DFT results

1. O vacancy with 2 N in place of 2 O beside it near the interface of SiO2 on the polar faces of GaN, a-SiO$_2$/GaN(0001) Ga-face, interface 1, 0.7 Å into the a-SiO$_2$: HISS (remark: one site in one model; a metastable level in HSE06; involves a charge at which two N have bonded as N2 or its anion; the defect moves or rebonds away from this site; includes a wider rearrangement of the stack; the same calculation in HSE06 missed its lab check) E$_t$ − E$_v$ (+2/+1), GaN 0.67 eV
2. Ga dangling bond (backed by three N) after S addition, near the interface of Si$_3$N$_4$ on the polar faces of GaN, 0.6 Å from the Si$_3$N$_4$/Ga-face GaN(0001) interface (interface 1), on the GaN side: r²SCAN (remark: one site in one model; a metastable level in HSE06; a lower structure may be missing; the passivant also bonds to other atoms; the same calculation in HSE06 missed its lab check) E$_t$ − E$_v$ (0/-1), GaN 1.10 eV
3. Al vacancy near the interface of Al$_{0.5}$Ga$_{0.5}$N strained in-plane to the GaN(0001) lattice, 4.1 Å deep on the Al$_{0.5}$Ga$_{0.5}$N side of interface 1 with Ga-polar (0001) GaN, 4 N neighbours: r²SCAN (remark: one site in one model; a metastable level in HSE06; the defect moves or rebonds away from this site; not converged with the cell's size; the same calculation in HSE06 missed its lab check) E$_t$ − E$_v$ (+3/+2), GaN 0.48 eV
4. Ga vacancy point defect near the junction of GaN(0001) and Al$_{0.25}$Ga$_{0.75}$N lattice-coherent with it in the plane, 1.6 Å deep on the Al$_{0.25}$Ga$_{0.75}$N side of interface 1 with Ga-polar (0001) GaN, 4 N neighbours: r²SCAN (remark: one site in one model; the defect moves or rebonds away from this site; the same calculation in HSE06 missed its lab check) E$_t$ − E$_v$ (+3/0), GaN 0.10 eV